First-principles data

ωB97M-V/SMD//B3LYP-D4 with no outer waters predicts that the aqueous conversion of [Ru(C2H7NO)2(H2O)2]²⁺ (octahedral, singlet, ligand bound by 2 alcohol OH and 2 amine N, protonated at coordinated alcohol O ×2) to [Ru(C2H7NO)2(H2O)3]²⁺ (octahedral, singlet, ligand bound by 1 alcohol OH and 2 amine N, protonated at alcohol O and coordinated alcohol O) (balanced by liquid water; ligand, in any protonation state: ethanolamine) (remark: not checked against measurements) has a standard Gibbs energy change at 25 °C of 19.7 kJ/mol. r2SCAN+rVV10 predicts that the 7-cation-layer free-standing (0001) slab of hexagonal wurtzite GaN (P63mc) (2×2 cell (35 Å²), OH⁻ on the +P face and H⁺ on the −P face, 3 each, 1 Sc-for-Ga substitution(s) in the outermost cation layer at the −P surface) (remark: not checked against measurements; sensitive to the arrangement of H) has a change on doping in the vacuum-level step (polarization's positive face minus polarization's negative face) of -0.06 eV. r2SCAN predicts that a missing oxygen atom paired with carbon replacing oxygen (v_{O}–C_{O}) in α-quartz SiO₂ [P3₂21] (spin-polarized, total moment 1 μB at charge state +3 and 0 μB at charge state +2, not the lowest-energy structure but a metastable one at charge state +2) (remark: one charge is never the lowest (negative U); a lower electronic state was found; the pair isn't bound at some charges; an unsure charge correction; such values missed their lab check) has a relaxation energy (charge +3, from the geometry of charge +2) of 2.21 eV and a relaxation energy (charge +2, from the geometry of charge +3) of 2.13 eV. ωB97M-V/SMD//B3LYP-D4 predicts that water-induced Ge–Ge bond scission in the Ge(OH)F₂-GeH₃ cluster model of germanium in aqueous solution (+3 explicit H2O, pure H2O, associative) (remark: this method missed its lab check) has a Gibbs energy of the reactant complex relative to the separated reactants (25 °C) of 22.1 kJ/mol, a Gibbs energy of the first transition state relative to the separated reactants (Ge-O forms and H transfer, 25 °C) of 51.5 kJ/mol, a Gibbs energy of the first intermediate relative to the separated reactants (adduct, 25 °C) of 33.1 kJ/mol, a Gibbs energy of the second transition state relative to the separated reactants (Ge-Ge breaks, 25 °C) of 179.9 kJ/mol, a Gibbs energy of the second intermediate relative to the separated reactants (with the bond broken and a new group on the center, 25 °C) of 178.5 kJ/mol and a Gibbs energy of the product complex relative to the separated reactants (25 °C) of 24.3 kJ/mol. transition-state theory on r2SCAN+rVV10 with PBEsol's prefactor predicts that an individual Sn atom on the (101̄0) surface of Ru (remark: this method missed its lab check on barriers; the slab's magnetism may be an artefact) has a rate per path of hopping in the second easiest direction (25 °C) of 2.2e-08 s⁻¹, a rate per path of hopping in the second easiest direction (100 °C) of 0.00023 s⁻¹, a rate per path of hopping in the second easiest direction (250 °C) of 8.4 s⁻¹ and a rate per path of hopping in the second easiest direction (400 °C) of 2800 s⁻¹. r2SCAN gives an ordered alloy with La on 1 of 16 Mo sites in Mo [Im3̄m] (Mo₁₅La (Pm-3m), neutral cell, [100] uniaxial tension with lateral and shear stresses relaxed) a transverse strain (along [010], at 10.5% tensile strain) of -2.5 %, a transverse strain (along [010], at 11.2% tensile strain) of -2.7 %, a transverse strain (along [010], at 11.9% tensile strain) of -2.9 % and a transverse strain (along [010], at 12.5% tensile strain) of -3.1 %. RPBE predicts that diffusion of the interstitial F along the coincidence interface of Si-terminated NiSi2(111) with Ti-terminated TiN(111) (surface cell ratio 7:12, misorientation 10.9°, ε1 = -2.8% and ε2 = -2.8% in TiN) (remark: the same calculation in r2SCAN missed its lab check; an idealized interface) has a segregation energy from the same defect in bulk NiSi2 (negative if bound) of -2.26 eV. r2SCAN gives nickel replacing zinc (Ni_{Zn}) in MgZn₇Se₈ [F4̄3m] (site 24g of an ordered alloy, 4 Se neighbours, ⟨d⟩ = 2.46 Å) a distance from the Ni atom to its nearest neighbour, Se (charge +1) of 2.37 Å, a displacement of the Ni atom from the lattice site (charge +1) of 0.04 Å, a distance from the Ni atom to its nearest neighbour, Se (charge 0) of 2.41 Å, a displacement of the Ni atom from the lattice site (charge 0) of 0.08 Å, a distance from the Ni atom to its nearest neighbour, Se (charge -1) of 2.40 Å and a displacement of the Ni atom from the lattice site (charge -1) of 0.06 Å. LAK on r2SCAN geometries gives a Zn atom (bonded to 4 O; 3.16 Å from the defect) at an O vacancy holding one H (charge +1; as H on metal; the missing O was bonded to 1 Ga and 3 Zn; nearest metals Zn at 1.8 Å, Zn at 1.8 Å, Zn at 2.2 Å, Ga at 2.7 Å and Zn at 3.3 Å) in amorphous indium gallium zinc oxide with an atomic ratio of In:Ga:Zn = 1:1:2 (remark: such values missed their lab check; a learned potential made the glass) a quadrupole coupling C_Q of ⁶⁷Zn of 21.8 MHz. r2SCAN ΔSCF on HSE06 geometries predicts that a Si atom (bonded to 3 O at 1.61 to 1.66 Å and 1 Si at 2.27 Å; 2.6 Å from the defect's centre; 1.6 Å into the amorphous SiO2 from the interface) at an O vacancy (charge 0; 0.6 Å into the amorphous SiO2 from the interface) in a stack of (100)-oriented orthorhombic Hf₀.₅Zr₀.₅O₂ on amorphous SiO₂ (remark: atoms' shifts narrowly missed their lab check; one small model of the interface; the alloy is an ordered stand-in; includes a wider rearrangement of the stack; the frozen core made Si's shifts 12% too large in test molecules) has a core-level Si 2p binding-energy shift (relative to the same atom without the defect) of -1.08 eV. ωB97X-D3(BJ) gives the gas-phase protolysis MoH2Cp2 + (CH3)3CNH2 → MoH((CH3)3CNH)Cp2 + H2 a Mo-N distance (new bond in the first product) of 2.04 Å, a Mo-N Mayer bond order (new bond in the first product) of 0.89, a Hirshfeld charge on the Mo in the first product of 0.48 e, a H-H distance (new bond in the second product) of 0.76 Å and a H-H Mayer bond order (new bond in the second product) of 1.00. RPBE on r2SCAN geometries gives the recoil ejection of AlCl from the surface of Cl/Al(111) at a coverage of 3.6 atoms/nm² (kick along the outward normal to the group fragment of 1 Al and 1 Cl as a whole, which has 2 Al-Al and 2 Al-Cl bonds to the surface and whose Al lies 1.65 Å below the highest atom, 0.83 nm² cell at 0 K) (remark: the same calculation in r2SCAN missed its lab check on differences between elements' cohesive energies) a frozen-atom removal energy (to take neutral fragment of 1 Al and 1 Cl far away with every atom frozen) of 2.18 eV. r2SCAN predicts that chlorine in an interstitial position (Clᵢ) in VN [P6̄m2] (lowest-energy site, Cl kicks out N and occupies its site, Cl coordinated by 6 V and 9 N, host N displaced off-lattice) has a Bader charge of Cl of -0.89 e and a Bader volume of Cl of 12.4 Å³. r2SCAN predicts that the N-terminated rock-salt TaN(111) / hcp Ru(0001) junction (layers listed bottom to top, 3:4 commensurate supercell, up to 0.2% strain, close-packed directions misaligned by 30° between successive crystals) (remark: an idealized interface; a layer is distorted or partly rebuilt) has an interlayer spacing (between the lower TaN and the upper Ru) of 2.84 Å and a shortest N-Ru distance (between the lower TaN and the upper Ru) of 3.28 Å. r2SCAN+rVV10 predicts that orthorhombic antipolar Hf₀.₅Zr₀.₅O₂ (space group No. 61, Pbca) containing scandium on 9.38% and phosphorus on 9.38% of its cation sites (zero pressure, one Hf₁₃Zr₁₃Sc₃P₃O₆₄ SQS) has a mean Bader charge of Sc of 2.13 e, a mean Bader charge of Hf of 2.73 e, a mean Bader charge of Zr of 2.68 e, a mean Bader charge of P of 3.80 e and a mean Bader charge of O of -1.38 e. rev-vdW-DF2 on r2SCAN+rVV10 geometries predicts that the reaction Al-O + HCl → Al-Cl + H-O of one molecule with one Al-O bond in Zr₂Al₂O₇ (amorphous) (one scissile bond of 1.83 Å chosen for a low-energy product, 5 O around the attacked Al, 2 Al and 1 Zr around the leaving O at 111° and 127° to the scissile bond) (remark: the same calculation in r2SCAN+rVV10 missed its lab check on reaction energies; a learned potential made the glass; other bonds change too; the search is unsure in glasses with a metal; the molecule splits at another bond first; the attacked bond doesn't fully break) has a reaction energy (from the free gas and the empty glass, negative if favourable) of 0.15 eV.